DFT results

| compound | symmetry | functional | remark | result |
|---|---|---|---|---|
| PtPdSi | P4/nmm | GGA-PBEsol | - | lowest optical-branch frequency at the BZ center (negative for an imaginary mode) 34.31 cm^-1 |
| Mg2CdZnO4 | I-42m | PET-OMAD-S+D3(BJ) (machine-learned potential) | without LO-TO splitting | maximum zone-center phonon frequency (no LO-TO splitting) 537 cm^-1 |
| ZrVAl2 | I4/mmm | HSE | - | computed E_g 0.00 eV |
| Mg2ZrTiO6 | C2/m | HSE | - | computed E_g 3.91 eV |